First-principles data

## 4H-SiC (space group P63mc), Be on C's site, 4H polytype, charge +3, spin 1/2, on the quasi-cubic site of C, about C1 symmetry, nucleus: C with 4 Si at 1.85 to 1.89 Å, 1.85 Å from the atom with the most spin
r2SCAN on HSE06 geometries results
remark: in a test radical the isotropic part was over 25% off the all-electron value
¹³C isotropic hyperfine parameter a_iso: 23.0 MHz
dipolar part of the ¹³C hyperfine interaction, (A∥ − A_iso)/2: 4.21 MHz

## C (space group Fd-3m), Ag on C's site, charge +1, spin 1, about C3v symmetry, nucleus: C with 3 C at 1.48 to 1.51 Å and 1 Ag at 1.89 Å, with the most spin, mean of 3 alike
r2SCAN on HSE06 geometries results
remark: in a test radical the isotropic part was over 25% off the all-electron value
¹³C isotropic hyperfine parameter a_iso: 40.4 MHz
dipolar part of the ¹³C hyperfine interaction, (A∥ − A_iso)/2: 25.1 MHz